DFT results

LiCu₁₀Ta₄Ni₂S₁₆ (P-4m2, No. 115); r²SCAN+rVV10; energy of formation: -0.7 eV/atom
Ba5GeN2 (I4/mmm); r2SCAN; density: 5.74 g/cm³; energy above competing phases: 247 meV/atom; cohesive energy: 3.35 eV/atom; states at Fermi level: 0.01 per eV per atom
Ni₂Pd₃Au (P4mm, No. 99); PBEsol+DMFT at 600 K with a fixed double counting; magnetic ions' share of the states at the poorer edge of the gap by DMFT, taken as 0 if there is no gap or a wide band sets it: 0.00 %
Sc3Zr2Co4Pd6Al5 (I-4m2), (001) surface; r2SCAN; work function: 4.2 eV
ScZnCH (R-3m, No. 166); HSE06; calculated band gap: 0.0 eV
NiSiO4 (C2/m); r²SCAN+U; lead of parallel spins over the best other order: -1 meV per magnetic atom
Mn2HgSn (C2/m); r²SCAN+rVV10; volume: 19 Å³/atom
CuCdO₂ (P2₁/m, No. 11); r²SCAN+U; bulk modulus: 62 GPa
Bi₄As₂Te₃ (P-3m1, No. 164); r²SCAN+D4; volume: 32 Å³/atom
TiW₃Si₂ (Pmn2₁, No. 31); r2SCAN; net moment: 0.0 μB/atom
ScNbFe₂CoSi (Cmc2₁, No. 36); revTPSS; volume: 13 Å³/atom
Cr₂NbO₆ (Pc, No. 7); r²SCAN+U; energy of formation: -2.5 eV/atom
Zn₂CoF₆ (Pbcn, No. 60); r²SCAN+U+rVV10 (remark: the magnetic order is undecided); net moment: 0.3 μB/atom
PtInSi₂ (P-1, No. 2); r2SCAN; volume: 19 Å³/atom
MnSc₂HfSe₆ (C2/m, No. 12); r²SCAN+rVV10; calculated band gap: 0.9 eV
ThFe₃Ni₂ (P6/mmm, No. 191); r2SCAN; energy of formation: -0.1 eV/atom
Ra₂SiO₄ (C2/m, No. 12); r2SCAN; mass that the first step takes up from ice: 13.2 %
Sc₃NbN₄ (P-3m1, No. 164); r2SCAN; density: 5.34 g/cm³; energy above competing phases: 1 meV/atom; cohesive energy: 6.73 eV/atom; states at Fermi level: 0.07 per eV per atom
Y₃MgSn₂ (P4/mmm, No. 123); r2SCAN; energy of formation: -0.7 eV/atom
VSe₂ (Pa-3, No. 205); r²SCAN+D4; density: 5.75 g/cm³; energy above competing phases: 33 meV/atom
BiMoO₃ (P2₁/c, No. 14); r²SCAN+rVV10; energy of formation: -1.6 eV/atom
AgMoPO₄F₂ (P-1, No. 2); r²SCAN+rVV10; volume: 13 Å³/atom
Co₃NiAlSi₃ (P2₁, No. 4); r2SCAN; shear modulus: 123 GPa; Young's modulus: 310 GPa
AgNiPS₄ (P-1, No. 2); r²SCAN+rVV10; density: 3.88 g/cm³; energy above competing phases: 59 meV/atom; cohesive energy: 3.73 eV/atom
ZnGa₂O₂ (P2₁/c, No. 14); r2SCAN; energy above competing phases: 39 meV/atom; cohesive energy: 3.94 eV/atom
NiGaAl (F-43m), (111) surface, no spin; r2SCAN; surface energy: 1.4 J/m2
K₇Mg₃Ru₂Nb₂O₁₂F₉ (P4/nmm, No. 129); r2SCAN; net moment: 0.0 μB/atom
YTe₂ (P4/nmm, No. 129), no spin; r²SCAN+rVV10; energy of formation: -1.4 eV/atom
Na₄BaTe₃ (R-3m, No. 166); r²SCAN+rVV10; net moment: 0.0 μB/atom
Tb₃ScFe₈Si₄C₄ (C2/c, No. 15); r2SCAN; density: 6.96 g/cm³; states at Fermi level: 0.333 per eV per atom
ZnHfN (P4/nmm, No. 129); r2SCAN; net moment: 0.0 μB/atom
Mn2Rh2S5 (P-4m2); r²SCAN+rVV10; largest atomic moment: 4.09 μB; magnetisation: 0.00 T